Simulation summary

When K2Sr2PuO6 in C2/m is calculated with r2SCAN, the calculated band gap is 0.8 eV.
We ran r2SCAN on Ba2Au3ZnGa4 in #115 and found that its width of hyperbolic range is 0.00 eV and its mean interband ε2 from 800 to 2500 nm is 28.